We ran rev-vdW-DF2 on the reaction Rh(CH2CHCH2)(CO)2(g) → Rh(s) + 3/2 C2H2(g) + 2 CO(g) + H2(g) (remark: this method missed its lab check, putting depositions too far uphill) and found that its electronic energy change of the reaction, ΔE is 4.58 eV, its reaction free energy at 200 °C with each gas at 1 bar is 1.88 eV, its reaction free energy at 300 °C with each gas at 1 bar is 1.40 eV and its reaction free energy at 400 °C with each gas at 1 bar is 0.92 eV. When the reaction Si-H + H2O → Si-OH + H2 of one molecule with one Si-H bond in hydrogenated silicon-rich silicon nitride (SRN, a-SiN:H, H atomic fraction 13%) represented by Si₅₂N₅₆H₁₆ (for one typical Si–H bond of length 1.48 Å, with Si bound to 1 H and 3 N and the departing H bound to 1 Si) is calculated with PBE0-D3(BJ) on r²SCAN+rVV10 geometries (remark: barely checked against measurements; the glass is a bond-switching model; probably about 0.2 eV too low, to judge by coupled cluster on molecules), the transition-state energy relative to the gas-phase molecule and pristine glass is 1.31 eV and the activation barrier ΔE‡ referenced to the molecule's most stable precursor state at the bond is 1.82 eV. We ran optB88-vdW//rev-vdW-DF2 on SiHCH₂CHCH₂* → CH₂CHCH₂* + SiH* on Co/Si-terminated CoSi(100) (remark: the same calculation in rev-vdW-DF2 missed its lab check) and found that its activation energy (Ea) relative to the adsorbed reactant state is 1.01 eV. When the antiphase boundary on (112) in InSb (F-43m) (after sliding sideways from the ideal structure, mean of two inequivalent boundaries) is calculated with PBEsol on r²SCAN geometries (remark: not checked against measurements; the two boundaries charge each other, so it depends on their spacing), the fault energy per unit area is 273 mJ/m². We ran r²SCAN + T-matrix and Boltzmann transport on a vacant N lattice site in β-Si₃N₄ (6h N site, charge +1, no free-carrier scattering, 1e20 defects/cm³, 300 K, relaxation-time approximation) (remark: this method missed its lab check on dopants that give free carriers; the defect's scattering is probably a little low; this method makes the pure crystal's conductivity far too high; a lower structure may have been missed; this charge state may not be the stable one) and found that its frequency below which phonons contribute 50% of κL is 3.1 THz and its MFP below which phonons contribute 50% of the lattice thermal conductivity is 320 nm. We ran ωB97M-V/SMD//B3LYP-D4 on the aqueous-phase reaction of HF, aided by H₃O⁺, with the silicon nitride model compound Si(NH₂)₃-N(SiH₃)₂ to break the Si–N bond (3 extra explicit H2O, [preassociated etchant] = 1 M, associative alternative to the lowest-energy path found) (remark: this method missed its lab check; ωB97M-V's Si-N barriers are far below those from measured etch rates) and found that its ΔG‡(25 °C, largest rise from reactants or any earlier minimum) is 89.4 kJ mol⁻¹. When the elementary step CNH* + * → CN* + H* on Ru(0001) is calculated with rev-vdW-DF2 (remark: not checked against measurements), the reaction energy at infinite separation of the adsorbed species is -0.20 eV. We ran r²SCAN+rVV10//rev-vdW-DF2 on CHOH* → CH* + OH* on the Si-terminated ZrSi₂(021) surface (c < a < b) (remark: not checked against measurements) and found that its reaction energy at infinite separation of the adsorbed species is -2.26 eV. When the gas-phase reaction [NbCl5]2 → 2 NbCl5 is calculated with a collision-limit estimate on ωB97M(2)//PBE0-D3(BJ) (remark: not checked against measurements), the upper bound on log10(k∞/s⁻¹) at 200 °C is 11.4 and the upper bound on log10(k∞/s⁻¹) at 300 °C is 12.7. When the reaction [C4H10O3P]H* + HfCp(NMe2)3 → [C4H10O3P]Hf(C5H5)(NMe2)2* + HNMe2 (HfCp(NMe2)3 = (cyclopentadienyl)tris(dimethylamido)hafnium) at a full inhibitor layer of butylphosphonic acid (bound by BuPO3H2 + OH* → PC4H10O3* + H2O; 3.3 per nm²) on amorphous HfO₂ with 6.7 OH per 100 Å² of surface (1.19 nm² supercell, gas pressure 10 Pa) is calculated with transition-state theory on optB88-vdW//r²SCAN+rVV10 (remark: not checked against measurements; from a constrained structure, not a true saddle; one patch of a glass that a learned potential made; the top may be a constrained point on the way into the layer; with estimated vibrations), the Arrhenius activation energy referenced to the adsorbed state at 250 °C is 0.19 eV, the log10 of the rate constant from the adsorbed state in s⁻¹ at 250 °C is 6.3, the log10(k_rev/s⁻¹) at 250 °C is 12.7 and the log10 of the reactive sticking coefficient at 250 °C is -2.9. When the surface reaction Al(acac)Cl(ads) → Al(acac)(ads) + Cl(ads) on NiAl(110) (Al/Ni-terminated) (acac: acetylacetonate) is calculated with r²SCAN+rVV10//rev-vdW-DF2 (remark: this method puts whole depositions too far uphill), the reaction energy at infinite separation of the adsorbed species is 0.55 eV. When the reaction Al* + 3 F* + 2 NH3(g) → Al vacancy + AlF3(NH3)2(g) at a top Al atom (originally bonded to 3 F and 3 O) on fluorinated alpha-Al₂O₃(0001), 10.2 F/nm² (restructured surface, 1.37 nm² supercell) is calculated with RPBE//r²SCAN+rVV10 (remark: not checked against measurements; the starting site has a lower form; the surface has many rebuilt forms, and lower ones may exist), the overall reaction energy per removed atom is 0.73 eV. We ran transition-state theory on r²SCAN+rVV10 on MoCl5 adsorbed on a full inhibitor layer of CF3COOH (bound by CF3COOH → C2O2F3* + ½ H2; 5.6 per nm²) on bare TiN(100) (1.78 nm² cell, gas at 10 Pa) (remark: not checked against measurements; with estimated vibrations) and found that its log10 θ_mol,eq (fractional, non-reactive) at 400 °C is -11.1. When ZrO₂ (T phase, P42/nmc symmetry) (epitaxially strained to the (001) plane of the polar phase at +1% biaxial strain, in its own lowest-energy orientation) is calculated with HSE06 on r²SCAN+rVV10 geometries (remark: the same calculation in r2SCAN+rVV10 missed its lab check), the relative energy (polar Pca2_1 film = 0) is 40.4 meV per formula unit. We ran r²SCAN+rVV10 + harmonic transition-state theory on rescaled rev-vdW-DF2 geometries and vibrations on H diffusion in tetragonal WSi₂ from the subsurface toward the Si-terminated (112) facet (hydrogen coverage 1.2 nm⁻², from the most favorable site 2.15–4.3 Å beneath the surface to the most favorable one at most 2.15 Å beneath it, neglecting quantum tunneling) (remark: not checked against measurements) and found that its log₁₀[k(200 °C)/s⁻¹] is 12.8, its log₁₀[k(300 °C)/s⁻¹] is 12.9 and its log₁₀[k(400 °C)/s⁻¹] is 13.0. We ran LAK on r²SCAN geometries on an O atom (bonded to 2 Ga and 1 Zn; 2.97 Å from the defect) at an O vacancy holding one H (charge -1; as H on metal; the missing O was bonded to 2 Ga and 2 Zn; nearest metals Zn at 1.3 Å, Zn at 1.6 Å, Ga at 2.3 Å, In at 2.8 Å and Ga at 3.2 Å) in a-InGaZnO₄ (cooling rate 3 K/ps) (remark: such values missed their lab check; a learned potential made the glass; it may ionize in a larger cell; metals trap two of the electrons, and in HSE06 such forms are almost never as stable as charge +1) and found that its NQCC C_Q for ¹⁷O is 3.69 MHz.